DFT results

CsIF2 (No. 166)
functional: SCAN
harmonic average of the effective mass of holes over crystal directions: 2.110 m_0

AgAlGeS4 (I-4)
functional: DFT-PBEsol
harmonic average of the effective mass of holes over crystal directions: 1.215 m_0
median energy of optical excitations: 5.492 eV

C3H9In (No. 86)
functional: vdW-DF-cx
remark: doubtful
harmonic average of the effective mass of holes over crystal directions: 5.565 m_0

InKBr3 (No. 146), constrained to the KInCl3 lattice
functional: WC
harmonic average of the effective mass of holes over crystal directions: 0.807 m_0

HfSc2MgO6 (No. 146)
functional: DFT-PBEsol
remark: doubtful
harmonic average of the effective mass of holes over crystal directions: 2.548 m_0

Cu2MnHfS4 (I-42m), +2% biaxial strain in the (010) plane
functional: DFT-PBEsol
remark: doubtful
harmonic average of the effective mass of holes over crystal directions: 1.209 m_0

Mg2BaP2O8 (No. 147), ε_biax = -1% in the (0001) plane
functional: rSCAN
remark: doubtful
harmonic average of the effective mass of holes over crystal directions: 8.925 m_0

Pb5STe4 (No. 166), (11-20) in-plane biaxial strain of +2.25%, no out-of-plane cell relaxation
functional: DFT-r2SCAN
harmonic average of the effective mass of holes over crystal directions: 0.165 m_0
energy relative to the unstrained structure: 10.16 meV per atom
avg. in-plane stress (+ = tension): 2.101 GPa

hexagonal diamond Si (P63/mmc), +2.25% shear strain between [11-20] and [0001]
functional: DFT-PBEsol
remark: doubtful: the gap is so narrow that the bands may be inverted
harmonic average of the effective mass of holes over crystal directions: 0.263 m_0
experiment: unstrained Si (phase not stated): hole mass = 0.16 m_e (smallest effective mass)

Pb3O4 (No. 55)
functional: SOGGA11
harmonic average of the effective mass of holes over crystal directions: 0.753 m_0

r-BN, P = 1.5 GPa
functional: DFT (LDA)
remark: doubtful
harmonic average of the effective mass of holes over crystal directions: 0.887 m_0

AlGa3BP5 (No. 160)
functional: DFT-r2SCAN
harmonic average of the effective mass of holes over crystal directions: 0.261 m_0
G_Hill: 60.48 GPa
modulus of elasticity (Hill average): 149.9 GPa
elastic modulus C11: 174.1 GPa
elastic modulus C12: 55.56 GPa